Calculated properties

amorphous Al2O3 film on amorphous SiO2, O atom (bonded to 3 Al at 1.72 to 1.91 Å; 2.6 Å from the defect's centre; 5.3 Å into the amorphous Al2O3 from the interface) at an O vacancy (charge +2; 5.2 Å into the amorphous Al2O3 from the interface) in a stack | HSE06 ΔSCF (remark: atoms' shifts narrowly missed their lab check; one small model of the interface; includes a wider rearrangement of the stack) | defect-induced shift in the O 1s binding energy of the same atom: 0.50 eV
diamond (carbon), silicon–vacancy pair, charge 0, spin 1, about D3d symmetry, nucleus: C with 4 C at 1.53 to 1.55 Å, 2.46 Å from the atom with the most spin, mean of 12 alike | r2SCAN on HSE06 geometries | integrated spin magnetization in the atom's Voronoi volume: 0.019 electrons
bare wurtzite ZnO(10-10), ordered monolayer of the carboxylic acid C7H6O2 (R-COOH → RCOO* + H*, R = phenyl, H* on a surface anion), 2.39 molecules per nm², 2 per cell | rev-vdW-DF2 (remark: this kind of calculation missed its lab check; such changes were mostly too negative) | coating-induced vacuum level shift without band bending: -0.81 eV
wurtzite beryllium oxide, vacant oxygen site, net spin 1 μB at charge +1 and 0 μB at charge 0 | HSE06 + one-dimensional multiphonon theory (remark: other routes probably dominate; such values missed their lab check badly, and real capture can be far faster) | direct NMP electron capture cross section, 300 K, charge state +1: 2.1e-24 cm² | direct NMP electron capture cross section, 150 K, charge state +1: 1.6e-24 cm² | direct NMP electron capture cross section, 450 K, charge state +1: 9.6e-24 cm² | C_n (300 K, direct multiphonon capture, defect charge q = +1 before capture): 3.2e-17 cm³/s | local Arrhenius activation energy of the electron-capture cross-section σ_n at about 300 K, trap charge +1 before capture: 0.06 eV
Cu(100) with no preadsorbed species, band of the rock of CH3 bonded to N (mixed with the antisymmetric N-C stretch of CH3 bonded to N; the 4th highest in wavenumber of 4 such; one mode per cell) at the reacting site after the step SiMe3(NMe2) → SiMe3* + NMe2*, 1.0 nm² cell | rev-vdW-DF2 (remark: not checked against measurements; the product may have lower forms) | IR band intensity per simulation cell (electric field along the surface normal): 0.0 km/mol
slab model of the orthorhombic Pca21 Hf0.5Zr0.5O2 (100) surface (free-standing, 6 cation layers), polar axis c, Hf and Zr in alternate planes, 1×2 cell, bare, doped with 2 Lu for Hf and 1 O vacancy per 51 Å² cell, dopants in the outermost cation layer at the face with the lower vacuum level before doping | PBEsol on r2SCAN+rVV10 geometries (remark: not checked against measurements; the doped film is only metastable) | Lu solution energy with bixbyite Lu2O3 as source and monoclinic HfO2 as sink: 0.148 eV per Lu | change in the vacuum-level step ΔE_vac due to doping (high-E_vac minus low-E_vac surface, labeled before doping): 0.65 eV
V_O–F complex near the Al2O3/GaN(0001) interface, 1.1 Å into the amorphous Al2O3 from interface 1, the Ga face, (0001), of GaN against Al2O3 | HSE06 (remark: one site in one model; includes a wider rearrangement of the stack; a lower structure may be missing; not checked against measurements) | E_b vs. free F atom (E_F = E_V of GaN, positive when bound): 3.84 eV | binding energy with respect to free atomic fluorine for a mid-gap Fermi level in GaN (positive means favourable): 5.45 eV
bare (110)-oriented surface of rutile-structured TiO2, C atom (in C2H3O2; bonded to 2 O and C) of reacted acetic acid (split into C2H3O2 (on Ti) and H (on O)), coverage 0.87 per nm² | PBEsol ΔSCF on r2SCAN+rVV10 geometries (remark: not checked against measurements; other products may be lower; less sure, as electrons probably drifted into a level that the hole pulls down) | chemical shift ΔE_b of the carbon 1s binding energy relative to carbon bonded to 2 oxygen atoms and to carbon in AcOH vapour: -0.80 eV
W substituting for Ru at the Σ7 (321)[-111] symmetric tilt grain boundary in CsCl-type RuAl, 3.0 solute atoms per nm² | PBEsol + Landauer transport (remark: the same calculation in r2SCAN missed its lab check on pure metals' clean boundaries; the solute changed the boundary's structure; may not be converged) | increase in resistance-area product over the clean boundary: 0.47 fΩ m² | specific resistance: 1.53 fΩ m² | mean electron reflection probability: 67.7 % | specific Landauer conductance (per unit area): 0.4414 ×10¹⁵ S/m²
aqueous-phase rupture of the Ti–N linkage in Ti(OH)3-NH2, a molecular model of surface-oxidised titanium nitride, by H2O2 whose O–O bond stays unbroken, 3 further explicit waters, etchant at 1 mol/L, a path on which the metal first binds the new group | r2SCAN-D4/SMD//B3LYP-D4 (remark: this method missed its lab check; no saddle was found, so a constrained structure stands in for it; includes the metal's uptake of water; the metal may hold too few waters) | activation free energy from the separated reactants to the first transition state (Ti–O bond formation) at 25 °C: -7.1 kJ/mol
OH-terminated α-cristobalite SiO2(101) with 4.9 single Si-OH groups per nm², those unreacted O-H bonds that were held in place (5 per cell) around the step O-SiMe3* + GaMe3 → O-GaMe2* + SiMe4 (earlier: SiMe3(NMe2) binds at O-H and loses NMe2 as HNMe2), 1.6 nm² cell | finite-field PBEsol (remark: not checked against measurements; the product may have lower forms; each bond is taken as a local mode) | sum of the infrared intensities of their stretching vibrations after the step, for light polarized along the surface normal: 29 km/mol
Si–O scission in Si(OH)3-OH by H3PO4(aq), 2 further explicit waters, etchant at 1 mol/L, an alternative to the lowest path found, associative path | PBE0-D3(BJ)/SMD//B3LYP-D4 (remark: this method missed its lab check) | free energy of activation ΔG_act (25 °C, max. rise from reactants or any prior minimum): 50.4 kJ/mol
amorphous TiSi2O6, reaction Si-O + NH3 → Si-NH2 + H-O of one molecule with one Si-O bond, at one 1.63 Å bond picked as typical, with the attacked Si bonded to 4 O, and the leaving O to 2 Si at an angle of 126° to the bond | r2SCAN+rVV10 (remark: this method missed its lab check on reaction energies; a learned potential made the glass; other bonds change too; the search is unsure in glasses with a metal; counted from a lower form of the glass) | reaction energy ΔE referenced to the isolated molecule and the bare glass, negative if favorable: 0.66 eV
β-gallium oxide (space group C2/m), gallium-site indium neighboring a vacant oxygen site, charge +1, spin 1/2, on the Ga site with 4 O at a mean 1.84 Å and the O site with 3 Ga at a mean 1.91 Å, about Cs symmetry, nucleus: O with 3 Ga at 1.84 to 1.97 Å, 3.05 Å from the atom with the most spin, mean of 2 alike | DD-PBE0 on HSE06 geometries (remark: this charge is never the stable one) | ¹⁷O hyperfine coupling (A_xx + A_yy + A_zz)/3: -16.4 MHz | anisotropic ¹⁷O hyperfine coupling constant b (A∥ = a + 2b): -3.49 MHz | oxygen-17 quadrupole coupling constant (QCC): 4.22 MHz | integrated spin magnetization in the atom's Voronoi volume: 0.029 electrons
aluminum nitride, aluminum-site magnesium neighboring the hydrogen interstitial, net spin 1 μB at charge +1 and 0 μB at charge 0 | HISS (remark: such values missed their lab check) | emission linewidth at 0 K for electron capture by the +1 charge state: 0.64 eV
planar-constrained layered hexagonal phase of Al0.67Sc0.33N with 8.33% of the cations replaced by Zn and 8.33% of the anions by O, stress-free, one quasi-random Al28Sc16Zn4N44O4 cell | r²SCAN (remark: not checked against measurements) | total energy relative to the wurtzite structure: 95.6 meV per formula unit
an α-In2Se3-type monolayer of AlGaSSe2 (Se-Al-S-Ga-Se from the bottom), the polar form is the one with its fourfold metal below, in a form with sixfold metals and the middle anion off-centre, on its own relaxed lattice | PBEsol (remark: not checked against measurements) | energy difference ΔE with respect to the polar phase: -34.16 meV per 5-atom cell
thermal ALD Ir on Ir(111), pulse sequence Ir(CH2CHCH2)(CO)3 → HI → H2, doses: 10 Pa for 2 s then 100 Pa for 10 s then 100 Pa for 10 s, with 5 s purges | a mean-field microkinetic model on r2SCAN+rVV10//rev-vdW-DF2 (worse than guessing on published processes) (remark: this model missed its lab check; the model has no sink for the precursor's carbon, so any that stays limits growth; near this end, growth that counts as self-limited may still rise with the dose) | onset temperature of the ALD window in a scan from 50 to 400 °C: 275 °C
HCOOH* → HCOO* + H* on Ru(0001) with 3.1 Me-amd per nm², 1.59 nm² cell, Me-amd: N,N'-dimethylacetamidinate | rev-vdW-DF2 | TS O···H distance (bond cleavage): 1.22 Å | magnitude of the imaginary vibrational wavenumber at the saddle point, slab kept rigid: 912 1/cm | transition-state net Bader charge of the adsorbate: -0.36 e | zero-point energy correction to the forward activation energy: -0.15 eV
Mo(110), with half a layer of O in threefold hollows (2×1), C atom (bonded to H and 2 C; one of 3 alike) of intact adsorbed pyridine, coverage 0.89 per nm² | RPBE ΔSCF on r2SCAN+rVV10 geometries (remark: not checked against measurements) | core-level C 1s binding-energy shift (relative to C bonded to H and 2 C in gaseous pyridine, a mean over 3 such atoms, after adding the adsorbate-free surface's work function): -1.22 eV
scandium trialuminide (space group Pm-3m), random substitution of aluminum by nickel, 12.0 per 100 lattice sites, or 16% of the Al sites, atoms at rest, averaged over directions | LDA + Kubo-Greenwood on PBEsol geometries | residual (zero-temperature) resistivity: 88.8 μΩ cm | residual electrical resistivity normalized by defect concentration: 7.4 μΩ cm per % of sites
reaction Al(hfac)(CH3)* → Al(CH3)* + hfac* on Al/Cu-terminated η2-CuAl(001) (axes b < c < a), hfac: hexafluoroacetylacetonate | rev-vdW-DF2 (remark: a lower path, on which other bonds change too, may exist) | TS Al···O distance (bond cleavage): 3.62 Å | magnitude of the imaginary vibrational wavenumber at the saddle point, slab kept rigid: 18 1/cm | zero-point energy correction to the forward activation energy: -0.05 eV
dissociation of adsorbed AlH3Br into AlH3* and Br* on Al-terminated ZrAl3(110) (D0₂₃ structure) | harmonic transition-state theory on rev-vdW-DF2 (remark: this method missed its lab check on barriers) | log₁₀ of the forward rate constant k_f (s⁻¹) at 200 °C: 11.5 | log₁₀ of the forward rate constant k_f (s⁻¹) at 300 °C: 11.7 | log₁₀ of the forward rate constant k_f (s⁻¹) at 400 °C: 11.8 | common logarithm of the rate constant of the back reaction in s⁻¹ per site, at 300 °C and unit coverages: 8.4
a-InGaZnO (In:Ga:Zn = 1:3:2), Zn atom (bonded to 4 O; 3.00 Å from the defect) at interstitial H (charge -1; as a hydroxyl; nearest metals Ga at 2.3 Å, Zn at 2.5 Å, Zn at 3.0 Å, In at 3.2 Å and Zn at 3.4 Å) | LAK on r2SCAN geometries (remark: such values missed their lab check; a learned potential made the glass; metals trap two of the electrons, and in HSE06 such forms are almost never as stable as charge +1) | ⁶⁷Zn quadrupolar coupling constant C_Q: 21.4 MHz